DFT results

At the HSE06 level, the (010) surface plane of monoclinic Sc6SiSe5 [C2/m] (17.2 Å film) shows a density of states within about 0.2 eV of the Fermi level of 0.425 states/eV per atom.

At the r2SCAN level, SrPtZn [P-62m] shows a density of states within about 0.2 eV of the Fermi level of 0.257 states/eV per atom.

According to r2SCAN, the (101) surface plane of tetragonal Sc3ZrPd2 [P4/mmm] (12.6 Å film) (remark: doubtful) has a density of states within about 0.2 eV of the Fermi level of 0.993 states/eV per atom.

At the vdW-DF2 level, a (10-10) slab of SrLa2Cu6 (about 13 Å thick ({11-20} on the underlying hexagonal axes)) shows a density of states within about 0.2 eV of the Fermi level of 0.778 states/eV per atom.

According to r2SCAN, the (100) surface plane of tetragonal YZrBi [I4/mmm] (4.3 Å film) has a density of states within about 0.2 eV of the Fermi level of 1.592 states/eV per atom.

According to OFR2, the (100) surface plane of tetragonal SrCuGaN [P4/nmm] (15.0 Å film) has a density of states within about 0.2 eV of the Fermi level of 0.337 states/eV per atom.

According to r2SCAN, the (001) surface plane of tetragonal Ni2Cu [I4_1/amd] (20.9 Å film) has a density of states within about 0.2 eV of the Fermi level of 0.907 states/eV per atom, a spin polarisation near the Fermi level of -64.66 % and a largest spin moment on one atom of 0.706 μB.

According to HSE06, a (110) slab of HfZr2Ag (about 9 Å thick, with Nb for the outermost Zr) has a density of states within about 0.2 eV of the Fermi level of 0.904 states/eV per atom.

At the HSE06 level, alpha-VIr [Cmmm] shows a density of states within about 0.2 eV of the Fermi level of 0.161 states/eV per atom and a mean Fermi velocity of 5.188 10⁵ m/s.

At the HSE06 level, the (110) surface plane of tetragonal Sc4PtIn3 [P4/mmm] (11.4 Å film) shows a density of states within about 0.2 eV of the Fermi level of 0.448 states/eV per atom.

At the SOGGA level, a (100) slab of Zr2Co2Sn (about 11 Å thick (on the ordered crystal's own axes), with Ir for the outermost Co) shows a density of states within about 0.2 eV of the Fermi level of 0.666 states/eV per atom.

At the HISS level, the (10-11) surface plane of rhombohedral Nb3N2 [R-3c] (6.5 Å film) shows a density of states within about 0.2 eV of the Fermi level of 0.399 states/eV per atom.

At the r2SCAN level, the (010) surface plane of triclinic Mg6InBi5 [P-1] (19.6 Å film) shows a density of states within about 0.2 eV of the Fermi level of 0.202 states/eV per atom.

According to PBEsol+D3(BJ), the (10-10) surface plane of hexagonal Mg2Ga [P-62m] (4.7 Å film) has a density of states within about 0.2 eV of the Fermi level of 0.542 states/eV per atom.

According to vdW-DF2, the (100) surface plane of orthorhombic SrIn2Bi [Pmmn] (4.9 Å film) has a density of states within about 0.2 eV of the Fermi level of 0.459 states/eV per atom.

At the r2SCAN level, the (11-20) surface of RuIr3 [R-3m] (8.1 Å film) shows a density of states within about 0.2 eV of the Fermi level of 1.190 states/eV per atom.

At the r2SCAN level, trigonal Sr2Ni4GeSi [P-3m1] shows a density of states within about 0.2 eV of the Fermi level of 0.576 states/eV per atom.

According to HSE06, the (0001) surface plane of rhombohedral PtAg [R-3m] (9.4 Å film) has a density of states within about 0.2 eV of the Fermi level of 0.425 states/eV per atom.

At the PBEsol level, the (010) surface plane of monoclinic LaNiO3 [C2/c] (5.4 Å film) shows a density of states within about 0.2 eV of the Fermi level of 0.310 states/eV per atom, a spin polarisation near the Fermi level of -26.04 % and a largest spin moment on one atom of 0.698 μB.

According to HISS, the (11-20) surface plane of rhombohedral BaMg2Au [R3m] (9.6 Å film) has a density of states within about 0.2 eV of the Fermi level of 0.662 states/eV per atom.

According to HSE06, the (10-11) surface of HfCu2 [P6/mmm] (11.2 Å film) has a density of states within about 0.2 eV of the Fermi level of 0.522 states/eV per atom.

According to HSE06, the (100) surface plane of monoclinic ZrAg5 [C2/m] (13.1 Å film) has a density of states within about 0.2 eV of the Fermi level of 0.429 states/eV per atom.

According to PBEsol, a (110) slab of BaSr2Zn (about 8 Å thick (on the ordered crystal's own axes)) has a density of states within about 0.2 eV of the Fermi level of 1.208 states/eV per atom.

At the r2SCAN level, the (101) surface plane of tetragonal Ta5RhPt4 [P4/mmm] (11.1 Å film) shows a density of states within about 0.2 eV of the Fermi level of 0.854 states/eV per atom.